GeTiO3 (space group Pm-3m) by RPBE (remark: doubtful) => orientationally averaged effective hole mass (harmonic average) 1.488 m0
ordered CrCl₁.₅I₁.₅ (space group Amm2) by rev-vdW-DF2 => D_calc 4.125 g cm⁻³, average nearest-neighbor distance ⟨d_NN⟩ 2.496 Å, lattice parameter a 6.203 Å, lattice constant b 11.51 Å, c-axis lattice parameter 6.666 Å, avg. NN distance at the Cr site (8 neighbors) 2.678 Å
epsilon-Mn₄N by GGA-PBE (remark: doubtful) => magnetic moment per atom 0.28 μB per atom [experimental value: saturation moment per atom 0.192 μB (0 K)]
Cr₃Si (space group Fm3̄m), +3% biaxial strain parallel to (110), zero out-of-plane strain by GGA-PBE (remark: doubtful) => magnetic moment per atom 0.50 μB per atom
TiIrO₄ (space group Cmmm), shear strain of +5.4% between the [010] and [100] directions by GGA-PBE => electronic density of states near the Fermi level (within about 0.2 eV) 0.398 states/eV per atom, E_strain 3.604 meV/atom, shear stress 1.974 GPa
Y₃InN₄ (space group R3̄m) by r²SCAN => calculated minimum vertical band gap 1.857 eV
LuYAl2O6 (space group I-42m), on the lattice of LaYAl2O6 by PBEsol+U => calculated minimum vertical band gap 3.625 eV
SbBP₂ (space group P3m1) by PET-MAD-S 1.6 (machine-learned potential) => elastic constant C44 0.63 GPa
Li₂Tl₃VF₉ (space group Pmc2₁) by PBE+U => calculated E_g sampled on the k-grid (possibly larger than the full-zone gap, set to 0 when less than 0.1 eV) 1.64 eV
MoRu (space group P6̄m2), uniaxially strained by +1% along [112̄0] by GGA-PBEsol => volume 14.4 Å^3/atom
ordered In₀.₅Ga₀.₅As₀.₅Sb₀.₅ (space group Pmm2) by GGA-PBEsol => volume 28.4 Å^3/atom
TiV2NbO8 (space group Pmmm), at 10 GPa by GGA-PBEsol => volume 10.0 Å^3/atom
Y₂C₂N₄O (space group C2/c), +1% (001) biaxial strain by GGA-PBE => calculated band gap 3.47 eV
ordered In₀.₅Ga₀.₅P₀.₅Sb₀.₂₅As₀.₂₅ (space group Pm), ordered, space group Pm, 46% unlike pairs by LDA (remark: doubtful: it includes the strain energy of another functional's geometry) => energy per atom referenced to the Pm-ordered phase with 62% unlike pairs 18.67 meV/atom
CuNi (space group P6̄m2) by GGA-PBE (remark: doubtful) => magnetic moment per atom 0.08 μB per atom
SnPt₂S₃Se₃ (space group P3m1), uniaxially strained by +0.75% along [112̄0] by r²SCAN+D3(BJ) => lattice parameter a 3.667 Å, c-axis lattice parameter 16.38 Å, D_calc 7.297 g cm⁻³, average nearest-neighbor distance ⟨d_NN⟩ 2.508 Å, shortest center-to-vertex distance in the Sn coordination polyhedron 2.665 Å, maximum distance from Sn to its first-shell neighbors 2.675 Å
CrAlO₂Cl₂ (space group Pmm2), uniaxially strained by -1.5% along [010] by LDA+U => magnetic moment per atom 0.50 μB per atom
Co₃Pt₂Cu₃Al₈ (space group Pmm2), +1.2% (001) biaxial strain by vdW-DF-C09 (remark: doubtful: the smearing may have much effect on the result) => DOS spin polarization near E_F -0.13 %, maximum site-projected spin moment 0.329 Bohr magnetons
CuCd (space group Pm-3m), +1.5% biaxial strain in the (001) plane, other dimensions held by r²SCAN => average nearest-neighbor distance ⟨d_NN⟩ 2.759 Å, shortest center-to-vertex distance in the Cu coordination polyhedron 2.759 Å, maximum distance from Cu to its first-shell neighbors 2.759 Å
MnAl₃O₆ (space group R3) by GGA-PBE => D_calc 4.207 g cm⁻³, average nearest-neighbor distance ⟨d_NN⟩ 1.890 Å, lattice parameter a 4.885 Å, c-axis lattice parameter 13.28 Å, avg. NN distance at the Mn site (6 neighbors) 2.033 Å
KLiSnN₂ (space group P4̄m2), -0.5% (100) biaxial strain by GGA-PBEsol => volume 16.9 Å^3/atom
ordered WSe₀.₅Te₁.₅ (space group P3m1), under 4.5 GPa by HSE06@PBE => calculated band gap 0.82 eV
Y₃InGa₃AlN₈ (space group Pm), uniaxially strained by +1% along [001] by GGA-PBE => volume 14.6 Å^3/atom
As₂S₃ (space group P1̄), uniaxially strained by -2.25% along [100] by PBE+D3(BJ) => orientationally averaged effective hole mass (harmonic average) 1.403 m0, E_strain 1.031 meV/atom, stress along the uniaxial loading direction (positive for tension) -0.530 GPa